Within r2SCAN+rVV10 with HSE06 band edges, cubic Cu3VSe4(110)/hexagonal LiO(11-20) is found to have a valence-band edge of Cu3VSe4 above that of LiO of 1.66 eV and a conduction-band edge of Cu3VSe4 above that of LiO of -1.01 eV.
P-43m Cu3TaS4(110) on Pnma CsPbBr3(010) was studied in r2SCAN+rVV10 with HSE06 band edges, where its valence-band edge of Cu3TaS4 above that of CsPbBr3 equals 0.399 eV and its conduction-band edge of Cu3TaS4 above that of CsPbBr3 equals 1.58 eV.
Pnnm InS(010) on P42/mnm TiO2(100) was studied in r2SCAN+rVV10 with HSE06 band edges, where its valence-band edge of InS above that of TiO2 equals 2.04 eV and its conduction-band edge of InS above that of TiO2 equals 0.549 eV.
rhombohedral Cs2O(0001)/hexagonal InGaO3(0001) was studied in r2SCAN+rVV10 with HSE06 band edges, where its valence-band edge of Cs2O above that of InGaO3 equals 3.51 eV and its conduction-band edge of Cs2O above that of InGaO3 equals 2.48 eV.
Within r2SCAN+rVV10 with HSE06 band edges, cubic Na2S(111)/rhombohedral NaLuS2(0001) is found to have a valence-band edge of Na2S above that of NaLuS2 of 0.215 eV and a conduction-band edge of Na2S above that of NaLuS2 of 0.553 eV.
Within r2SCAN+rVV10 with HSE06 band edges, hexagonal BN(0001)/tetragonal GeO2(110) is found to have a valence-band edge of BN above that of GeO2 of 2.72 eV and a conduction-band edge of BN above that of GeO2 of 4.49 eV.
Within r2SCAN+rVV10 with HSE06 band edges, P21/c Ca3WO6(010) on Pm-3m SrTiO3(110) is found to have a valence-band edge of Ca3WO6 above that of SrTiO3 of -0.565 eV and a conduction-band edge of Ca3WO6 above that of SrTiO3 of 0.719 eV.
Within r2SCAN+rVV10 with HSE06 band edges, cubic NaCl(110)/orthorhombic BaSiN2(010) is found to have a valence-band edge of NaCl above that of BaSiN2 of -4.09 eV and a conduction-band edge of NaCl above that of BaSiN2 of -1.54 eV.
Pnma GeS(001) on Fm-3m BaO(100) was studied in r2SCAN+rVV10 with HSE06 band edges, where its valence-band edge of GeS above that of BaO equals 0.921 eV and its conduction-band edge of GeS above that of BaO equals -0.617 eV.
Within r2SCAN+rVV10 with HSE06 band edges, tetragonal ZnGa2Se4(100)/monoclinic InGa3N4(010) [wurtzite (11-20)] is found to have a valence-band edge of ZnGa2Se4 above that of InGa3N4 of 0.221 eV and a conduction-band edge of ZnGa2Se4 above that of InGa3N4 of 0.461 eV.
tetragonal SnO2(100)/cubic NaF(100) was studied in r2SCAN+rVV10 with HSE06 band edges, where its valence-band edge of SnO2 above that of NaF equals 1.82 eV and its conduction-band edge of SnO2 above that of NaF equals -4.16 eV.
tetragonal Cu2HgSiTe4(001)/rhombohedral RbSmO2(0001) was studied in r2SCAN+rVV10 with HSE06 band edges (remark: 4f levels left out), where its valence-band edge of Cu2HgSiTe4 above that of RbSmO2 equals -0.210 eV and its conduction-band edge of Cu2HgSiTe4 above that of RbSmO2 equals -4.40 eV.